{"formula": "amorphous InGaZnO4 with a low mass density of 5.53 g cm⁻³", "case": "O atom (bonded to 2 In, 1 Ga and 1 Zn; to 2 In and 1 Ga without the defect; 3.43 Å from the defect) at an O vacancy holding one H (charge +1; as H on metal; the missing O was bonded to 3 Ga and 1 Zn; nearest metals Ga at 2.1 Å, Zn at 2.2 Å, Ga at 2.4 Å, Ga at 2.5 Å and Ga at 3.1 Å)", "xc": "HSE06 on r²SCAN geometries", "remark": "such values missed their lab check; a learned potential made the glass; the structure isn't a minimum in HSE06", "¹⁷O quadrupole coupling C_Q (eQV_zz/h) [MHz]": 3.49}
{"formula": "amorphous In-Ga-Zn oxide (In:Ga:Zn = 2:1:1)", "case": "In atom (neighbours O at 2.04, 2.11, 2.13 and 2.13 Å; H at 1.86 Å; nearest metal In at 3.27 Å; 1.86 Å from the defect) at interstitial H (charge 0; as H on metal; nearest metals In at 1.9 Å, Ga at 2.5 Å, In at 3.0 Å, Zn at 3.2 Å and In at 3.3 Å)", "xc": "HSE06 on r²SCAN geometries", "remark": "a learned potential made the glass; the structure isn't a minimum in HSE06; this form is never the stable one in HSE06", "spin-up minus spin-down s-electron count in the atomic PAW sphere [electrons]": -0.025, "α minus β p-electron population in the atom's PAW sphere [electrons]": 0.002, "d contribution to the atomic spin moment inside the PAW sphere [electrons]": 0.043}
{"formula": "P at the Σ5 (001) twist grain boundary in bcc Mo", "case": "one solute atom per 0.99 nm²", "xc": "r²SCAN", "remark": "not checked against measurements", "ΔE_seg,FS from substitutional bulk Mo, solute in as-cleaved position, negative if bound [eV]": -2.79}
{"formula": "the gas-phase ion-pair formation e⁻ + Ag(OH) → Ag⁺ + OH⁻ + e⁻", "xc": "ωB97M-V//ωB97X-D3(BJ)", "remark": "not checked against measurements", "reaction threshold energy from thermochemistry at 0 K [eV]": 8.01}
{"formula": "am-SiO2 with a surface OH concentration of 4.1 per nm²", "case": "C atom (in a molecule with no bond to the surface; bonded to 3 H and N; one of 2 alike) of intact adsorbed HNMe2, coverage 0.69 × 10¹⁴ cm⁻²", "xc": "r²SCAN ΔSCF on r²SCAN+rVV10 geometries", "remark": "not checked against measurements; one small patch, and a learned potential made the glass; the surface is metastable, as it has a lower form; at best metastable, as a reacted form is lower", "core-level C 1s binding-energy shift (relative to C bonded to 3 H and N in gaseous HNMe2) [eV]": 0.05, "initial-state part of the C 1s shift (relative to C bonded to 3 H and N in gaseous HNMe2) [eV]": 0.87, "final-state (screening) part of the C 1s shift (relative to C bonded to 3 H and N in gaseous HNMe2) [eV]": -0.82}
{"formula": "diamond (C)", "case": "interstitial Co diffusion, path: the lowest for long-range travel, charge 0", "xc": "HSE", "E_m [eV]": 0.49}
{"formula": "gaseous CoI(CO)⁺", "case": "quartet, cation of: carbonyliodocobalt", "xc": "PBE0-D3(BJ)//ωB97X-D3(BJ)", "remark": "the doublet is spin-contaminated, so the true gap may differ much; a ground state's spin is unsure", "electronic energy difference E(doublet) − E(quartet) [eV]": 0.42}
{"formula": "process ZrBr(g) + e⁻ → Zr(g) + Br⁺(g) + 2e⁻", "xc": "ωB97M-V//ωB97X-D3(BJ)", "remark": "not checked against measurements; includes a large, rough spin-orbit shift; a ground state's spin is unsure; an atom's spin-orbit lowering may be too small", "reaction threshold energy from thermochemistry at 0 K [eV]": 15.61}
{"formula": "splitting of a free SiHCl molecule into neutral SiH and Cl fragments", "xc": "r²SCAN-D4//ωB97X-D3(BJ)", "remark": "not checked against measurements", "bond dissociation energy D_0 [eV]": 4.41}
{"formula": "Si30C10O55H30 model of organosilicate glass (SiCOH) with a methyl-to-silicon ratio of 1:3", "case": "reaction Si-CH3 + H2 → Si-H + CH4 of one molecule with one Si-CH3 bond, 3 typical bonds, averaged", "xc": "rev-vdW-DF2 on r²SCAN+rVV10 geometries", "remark": "the same calculation in r2SCAN+rVV10 missed its lab check on reaction energies; the glass is a bond-switching model", "overall reaction energy from the separated molecule and glass to the reacted glass and gaseous by-product (negative if exothermic) [eV]": 0.01}
{"formula": "gas-phase ion-pair dissociation e⁻ + ZrI3 → ZrI2⁺ + I⁻ + e⁻", "xc": "CCSD(T)//ωB97X-D3(BJ)", "remark": "not checked against measurements", "reaction threshold energy from thermochemistry at 0 K [eV]": 7.78}
{"formula": "orthorhombic NiSi", "sg": "#62", "case": "freestanding (001) thin film (t = 1.11 nm), 16 atomic layers thick, terminated on each side by Si 0.59 Å above the next Ni plane before relaxation, current in the [100] direction at 300 K", "xc": "PBEsol on rescaled r²SCAN geometries", "remark": "not checked against measurements", "ballistic conductance per unit width [G₀/nm]": 6.40, "ballistic conductance per unit cross-sectional area [×10¹⁵ S/m²]": 0.446, "conductance per unit cross section relative to bulk in the ballistic limit": 0.682, "σ/σ_bulk in the constant relaxation time approximation with τ = τ_bulk": 0.439}